Simulation summary

low-density a-InGaZnO4 (ρ = 5.24 g/cm³), O atom (bonded to 2 Ga and 1 Zn; to 1 In, 1 Ga and 1 Zn without the defect; 3.00 Å from the defect) at interstitial H (charge -1; as a hydroxyl; nearest metals Zn at 2.6 Å, In at 2.7 Å, In at 2.7 Å, Ga at 3.0 Å and Ga at 3.3 Å) | DFT (r2SCAN) (remark: such values missed their lab check; a learned potential made the glass; metals trap two of the electrons, and in HSE06 such forms are almost never as stable as charge +1; includes a lasting rearrangement of the glass) | quadrupole coupling C_Q of ¹⁷O: 6.22 MHz | field-gradient asymmetry η: 0.64
a-In–Ga–Zn–O with cation ratio In:Ga:Zn = 3:1:2, O atom (bonded to 3 In and 1 Zn; to 2 In and 1 Zn without the defect; 3.56 Å from the defect) at an O vacancy (charge 0; the missing O was bonded to 3 In and 1 Zn; nearest metals Zn at 1.6 Å, In at 1.9 Å, In at 2.5 Å, In at 2.9 Å and In at 3.1 Å) | HSE06 on r2SCAN geometries (remark: such values missed their lab check; a learned potential made the glass; it may ionize in a larger cell) | quadrupole coupling C_Q of ¹⁷O: 2.13 MHz
a-In–Ga–Zn–O with cation ratio In:Ga:Zn = 1:1:4, O atom (bonded to 1 Ga and 3 Zn; 3.57 Å from the defect) at interstitial H (charge -1; as H on metal; nearest metals Zn at 1.6 Å, Zn at 1.9 Å, Zn at 2.6 Å, Zn at 2.8 Å and Zn at 2.9 Å) | HSE06 on r2SCAN geometries (remark: such values missed their lab check; a learned potential made the glass; usually not the lowest form at this charge; includes a lasting rearrangement of the glass; the sign means little, as η is near 1) | quadrupole coupling C_Q of ¹⁷O: -1.95 MHz
a-In–Ga–Zn–O with cation ratio In:Ga:Zn = 5:1:3, O atom (bonded to 3 In and 1 Zn; 3.60 Å from the defect) at an O vacancy (charge 0; the missing O was bonded to 3 In and 1 Zn; nearest metals Zn at 1.6 Å, In at 2.0 Å, In at 2.2 Å, In at 2.4 Å and In at 3.6 Å) | LAK on r2SCAN geometries (remark: such values missed their lab check; a learned potential made the glass; it may ionize in a larger cell) | quadrupole coupling C_Q of ¹⁷O: -2.52 MHz
a-In–Ga–Zn–O with cation ratio In:Ga:Zn = 2:1:1, O atom (bonded to 2 In and 1 Ga at 1.87 to 2.14 Å), defect-free, melt-quenched sample 7 | DFT (r2SCAN) (remark: such values missed their lab check; a learned potential made the glass) | quadrupole coupling C_Q of ¹⁷O: 5.92 MHz | field-gradient asymmetry η: 0.57
amorphous In-Ga-Zn oxide (In:Ga:Zn = 1:1:2), O atom (bonded to 1 In, 1 Ga and 1 Zn at 1.81 to 2.10 Å), defect-free, quenched sample 1 | HSE06 on r2SCAN geometries (remark: such values missed their lab check; a learned potential made the glass) | quadrupole coupling C_Q of ¹⁷O: 5.65 MHz
amorphous ternary oxide containing gallium and zinc in a mole ratio of 5 to 1, O atom (bonded to 3 Ga at 1.88 to 1.96 Å), defect-free, melt-quenched sample 2 | r2SCAN with semicore states (remark: such values missed their lab check; a learned potential made the glass) | quadrupole coupling C_Q of ¹⁷O: 6.08 MHz
a-In–Ga–Zn–O with cation ratio In:Ga:Zn = 2:3:1, O atom (bonded to 2 In, 1 Ga and 1 Zn at 1.85 to 2.20 Å), defect-free, melt-quenched sample 1 | DFT (r2SCAN) (remark: such values missed their lab check; a learned potential made the glass) | quadrupole coupling C_Q of ¹⁷O: -2.92 MHz | field-gradient asymmetry η: 0.18